First-principles data

1. Ti3ReS8 (Pmm2), on the lattice of Mo3ReS8: PBE+D3(BJ) mean NN distance 2.378 Å, average nearest-neighbor distance at the 6-coordinate Ti site 2.389 Å
2. CdSMoO6, 2D sheet: r²SCAN mean NN distance 1.743 Å, z_max − z_min of the atomic positions 7.719 Å, unit-cell edge length a 5.197 Å, average nearest-neighbor distance at the 4-coordinate S site 1.807 Å
3. β-pyrochlore CsOs2O6, +3% biaxial strain in the (001) plane: r²SCAN (remark: doubtful) mean NN distance 2.061 Å, shortest center-to-vertex distance in the Os coordination polyhedron 1.921 Å
4. Tl2SeBr6 (Fm-3m, No. 225), on the lattice of K2SeBr6: r²SCAN mean NN distance 2.832 Å, average nearest-neighbor distance at the 12-coordinate Tl site 3.709 Å
5. W4SSe7 (Cm), +3% uniaxial strain along [100], other dimensions held: PBE+D3(BJ) mean NN distance 2.506 Å, shortest center-to-vertex distance in the Se coordination polyhedron 2.535 Å, longest Se–X distance (X = first-shell neighbor) 2.549 Å
6. LaPdSb2 (P4/nmm, No. 129), on the lattice of LaAgSb2: GGA-PBEsol mean NN distance 2.940 Å, average nearest-neighbor distance at the 8-coordinate Pd site 2.888 Å
7. CsBaInP2 (P-4m2), on the lattice of RbBaInP2: GGA-PBEsol mean NN distance 3.035 Å, average nearest-neighbor distance at the 6-coordinate Cs site 3.581 Å
8. Al5InGa2Sb2As6 (Pm, No. 6), +2% uniaxial strain along [010], other dimensions held: GGA-PBEsol mean NN distance 2.503 Å, shortest center-to-vertex distance in the In coordination polyhedron 2.620 Å, longest In–X distance (X = first-shell neighbor) 2.790 Å
9. FeTaO2S2 (P2/m), on the lattice of FeTaO2Se2: GGA-PBEsol mean NN distance 2.115 Å, average nearest-neighbor distance at the 3-coordinate S site 2.449 Å
10. MoW3O8, 2D sheet: GGA-PBEsol mean NN distance 2.027 Å, z_max − z_min of the atomic positions 2.452 Å, unit-cell edge length a 5.612 Å, average nearest-neighbor distance at the 3-coordinate O site 2.031 Å
11. GeSb2S2Te2 (R3m), +3% biaxial strain in the (0001) plane, other dimensions held: rVV10 mean NN distance 2.907 Å, shortest center-to-vertex distance in the Sb coordination polyhedron 2.966 Å, longest Sb–X distance (X = first-shell neighbor) 3.061 Å
12. Cu2V2O7 (copper(II) pyrovanadate) (C2/m, No. 12), +2.25% shear strain between [100] and [010]: GGA-PBE mean NN distance 1.749 Å, shortest center-to-vertex distance in the V coordination polyhedron 1.684 Å, longest V–X distance (X = first-shell neighbor) 1.786 Å
13. CdZn3O4 (Amm2), on the lattice of MgZn3O4: GGA-PBE mean NN distance 1.956 Å, average nearest-neighbor distance at the 4-coordinate Cd site 2.146 Å
14. Si9Ge3N16 (P1, No. 1), -1.5% biaxial strain in the (100) plane, other dimensions held: GGA-PBE mean NN distance 1.737 Å, shortest center-to-vertex distance in the N coordination polyhedron 1.709 Å, longest N–X distance (X = first-shell neighbor) 1.851 Å
15. grattarolaite (Fe3PO7), +2.4% biaxial strain in the (0001) plane, other dimensions held: GGA-PBE (remark: not the ground state) mean NN distance 1.783 Å, shortest center-to-vertex distance in the P coordination polyhedron 1.557 Å, longest P–X distance (X = first-shell neighbor) 1.595 Å
16. InHF2 (P4/mmm, No. 123), on the lattice of ScHF2: GGA-PBEsol mean NN distance 1.973 Å, average nearest-neighbor distance at the 6-coordinate In site 1.982 Å
17. In2GaAlO6 (P-6m2, No. 187), +2.25% uniaxial strain along [0001], other dimensions held: GGA-PBEsol mean NN distance 1.984 Å, shortest center-to-vertex distance in the Al coordination polyhedron 1.900 Å, longest Al–X distance (X = first-shell neighbor) 1.908 Å
18. Al2SnO5 (Cmcm, No. 63), +1.6% biaxial strain in the (001) plane, other dimensions held: GGA-PBEsol mean NN distance 1.912 Å, shortest center-to-vertex distance in the Sn coordination polyhedron 1.990 Å, longest Sn–X distance (X = first-shell neighbor) 2.199 Å
19. SnGeN2 (Ima2, No. 46), +1% biaxial strain in the (001) plane, other dimensions held: GGA-PBE mean NN distance 1.981 Å, shortest center-to-vertex distance in the Ge coordination polyhedron 1.847 Å, longest Ge–X distance (X = first-shell neighbor) 1.940 Å
20. FeCo2Ni (P4/mmm, No. 123), +2% uniaxial strain along [100], other dimensions held: LDA mean NN distance 2.430 Å, shortest center-to-vertex distance in the Fe coordination polyhedron 2.430 Å, longest Fe–X distance (X = first-shell neighbor) 2.456 Å
21. Ga6AsSb5 (Pm, No. 6), on the lattice of In6AsSb5: GGA-PBEsol mean NN distance 2.749 Å, average nearest-neighbor distance at the 4-coordinate Ga site 2.794 Å
22. SnS2 (tin(IV) sulfide), 2D sheet: GGA-PBEsol mean NN distance 2.606 Å, z_max − z_min of the atomic positions 3.208 Å, unit-cell edge length a 3.557 Å, average nearest-neighbor distance at the 6-coordinate Sn site 2.606 Å
23. GeSi2N4 (Pm), +2.4% biaxial strain in the (001) plane, other dimensions held: GGA-PBEsol mean NN distance 1.778 Å, shortest center-to-vertex distance in the N coordination polyhedron 1.737 Å, longest N–X distance (X = first-shell neighbor) 1.863 Å
24. MgHg2Te3 (I-4m2, No. 119), -2.4% uniaxial strain along [110], other dimensions held: GGA-PBEsol mean NN distance 2.780 Å, shortest center-to-vertex distance in the Mg coordination polyhedron 2.763 Å, longest Mg–X distance (X = first-shell neighbor) 2.763 Å
25. Ba3ZrHf2O9 (P4/mmm, No. 123), +1% biaxial strain in the (001) plane, other dimensions held: GGA-PBEsol mean NN distance 2.260 Å, shortest center-to-vertex distance in the O coordination polyhedron 2.068 Å, longest O–X distance (X = first-shell neighbor) 2.100 Å
26. AlB2N3 (Cm, No. 8), +2% uniaxial strain along [001], other dimensions held: GGA-PBE mean NN distance 1.557 Å, shortest center-to-vertex distance in the B coordination polyhedron 1.490 Å, longest B–X distance (X = first-shell neighbor) 1.505 Å
27. Hg2CuSn (Fm-3m, No. 225), on the lattice of Rh2CuSn: GGA-PBE mean NN distance 2.692 Å, average nearest-neighbor distance at the 8-coordinate Hg site 2.692 Å
28. HfS2 (hafnium disulphide) (P-3m1, No. 164), on the lattice of NbS2: PBE+D3(BJ) mean NN distance 2.478 Å, average nearest-neighbor distance at the 6-coordinate Hf site 2.478 Å
29. GaN (gallium(III) nitride) (P6_3/mmc, No. 194), on the lattice of AlN: GGA-PBE mean NN distance 1.914 Å, average nearest-neighbor distance at the 5-coordinate Ga site 1.983 Å
30. Na4AsBr (I4/mmm, No. 139), -3% biaxial strain in the (001) plane, other dimensions held: GGA-PBE mean NN distance 3.008 Å, shortest center-to-vertex distance in the As coordination polyhedron 3.008 Å, longest As–X distance (X = first-shell neighbor) 3.008 Å
31. Pb3SeTe2 (P-6m2, No. 187), on the lattice of Ca3SeTe2: GGA-PBEsol mean NN distance 3.070 Å, Pb-site bond distance averaged over the first neighbor shell 3.129 Å
32. PbS (lead(II) sulfide) (Pnma, No. 62), on the lattice of SnS: rVV10 mean NN distance 2.880 Å, average nearest-neighbor distance at the 3-coordinate Pb site 2.921 Å